{"formula": "FeCo2", "case": "(0001)-oriented slab, thickness ≈ 12 Å, indexed as {111} in the underlying cubic cell, Pt substituted for the outermost Co", "xc": "PBE", "average distance from each atom to its closest neighbor [Å]": 2.496, "thickness between the outermost atoms [Å]": 10.71, "nearest-neighbour separation between a substitutional atom and the host film [Å]": 2.682}
{"formula": "Ta6Fe7", "sg": "R-3m", "xc": "PBEsol", "volume [Å^3/atom]": 13.5}